First-principles data

Calculations on the band of the antisymmetric Ge-H stretch of GeH3 bonded to Ge (2 modes per cell) at the reacting site after the step GeH4(g) → GeH3* + H* (at neighbouring atoms of two dimers in one row (bare Si and bare Ge)) on bare Si(001)-2×1 (2.4 nm² supercell) with r2SCAN+rVV10 (remark: the product may have lower forms) yield an avg. bond length (stretching bonds) of 1.526 Å and a Cartesian spring constant between the bonded atoms along the internuclear axis of 16.0 eV/Å². Calculations on the band of the O-H stretch of weakly hydrogen-bonded OH bonded to Si (2 modes per cell) at the reacting site after the step O-H* + Si(nPr)Cl3 → O-Si(nPr)Cl2* + HCl on low-cristobalite SiO2(101) (single-silanol coverage: 4.9 nm⁻²) (1.6 nm² supercell) with DFT-PBEsol (remark: the product may have lower forms) yield an avg. bond length (stretching bonds) of 0.978 Å.